First-principles data

| Formula | Symmetry | Theory | Result |
|---|---|---|---|
| MgCo₂(PO₄)₂F₂ | No. 2 | r2SCAN+U | C45 -0.8 GPa; C46 -9.2 GPa; C56 2.1 GPa |
| La₂Pd₂Ge | No. 15 | r2SCAN | C44 31.5 GPa; C55 30.4 GPa; C66 30.6 GPa; C15 -7.6 GPa; C25 12.7 GPa; C35 -3.8 GPa |
| C₁₂H₁₀Ho₂O₁₆ | No. 2 | r2SCAN+rVV10 | C24 33.1 GPa; C25 -1.2 GPa; C26 21.3 GPa; C34 -7.5 GPa; C35 -17.3 GPa; C36 7.6 GPa |
| Ti₂NiPtSn₂ | No. 6 | r2SCAN | C44 66.6 GPa; C55 66.5 GPa; C66 67.2 GPa; C15 -3.8 GPa; C25 6.0 GPa; C35 1.0 GPa |